Tl4AgBr3I2 in C2/m, no. 12
functional: r2SCAN+SOC
directionally averaged hole effective mass (harmonic mean): 0.950 m_e

Ba2SnS4 in Ama2, no. 40
functional: r2SCAN+D3(BJ)
directionally averaged hole effective mass (harmonic mean): 0.829 m_e

Cd2SnSe4 in I-42m, no. 121
functional: PBEsol
directionally averaged hole effective mass (harmonic mean): 0.252 m_e
G_VRH: 12.60 GPa
aggregate Young's modulus Y (VRH): 32.46 GPa
elastic stiffness coefficient c11: 35.28 GPa
elastic stiffness coefficient c12: 15.35 GPa
elastic stiffness coefficient c13: 23.51 GPa

Cs2Na2TiTe4 in C222, no. 21
functional: r2SCAN
directionally averaged hole effective mass (harmonic mean): 0.969 m_e